Computed values

Q: What does DFT-PBEsol give for the C11b Cr2Al (100) surface (film thickness 7.3 Å) (remark: doubtful)?
A: The electronic density of states near the Fermi level (within about 0.2 eV) is 1.243 states/eV per atom.

Task: estimate the DFT-PBEsol result for the hexagonal close-packed elemental silver (0001) surface (film thickness 18.8 Å).
Answer: electronic density of states near the Fermi level (within about 0.2 eV) 0.289 states/eV per atom